RuPdSi2 in Pmc2_1 was studied in PET-OMat-S (machine-learned potential), where its bulk modulus K equals 181 GPa.
perovskite-type RbTaO3 was studied in SOGGA, where its lowest optical phonon frequency at Γ (imaginary shown as negative) equals -60.28 cm-1, its one-third of the trace of the high-frequency dielectric tensor equals 5.844, its mean long-wavelength refractive index equals 2.417 and its optical anisotropy Δn (n_e − n_o) equals 0.000.
Cu6SnWSe4S4 in Imm2 was studied in DD-RSH-CAM, where its calculated band gap equals 1.86 eV.
MgRuO4F in C2/m was studied in rev-vdW-DF2, where its net spin moment equals 0.15 Bohr magnetons per atom.